Calculated properties

| Compound | Space group | System | Theory | Remark | Result |
|---|---|---|---|---|---|
| CoAgCu4 | P4mm | (110) surface, 3.7 Å film | WC | - | density of states within about 0.2 eV of the Fermi level 0.554 states/eV per atom; largest spin moment on one atom 1.881 μB |
| NaCl-type TmAs | - | - | HISS | - | density of states within about 0.2 eV of the Fermi level 1.008 states/eV per atom; spin polarisation near the Fermi level -60.39 %; largest spin moment on one atom 1.382 μB |
| cubic ZrCu2Zn(110) surface | No. 225 | 4.3 Å thick film | r2SCAN+D3(BJ) | doubtful | density of states within about 0.2 eV of the Fermi level 0.596 states/eV per atom |
| V5W2Cr | I4/mmm | (100) surface, 6.3 Å film | HISS | - | density of states within about 0.2 eV of the Fermi level 0.816 states/eV per atom |